DFT results

When Y4Ni6TlInGe8 in I-42m is calculated with PET-OMat-S (machine-learned potential), the E_form is -0.53 eV atom⁻¹.
When an isolated sheet of ordered W0.2Mo0.8S0.8Se1.2 is calculated with DFT (r2SCAN), the a is 3.263 Å, the b lattice parameter is 28.22 Å and the geometric thickness (center to center of the outermost atoms) is 3.493 Å.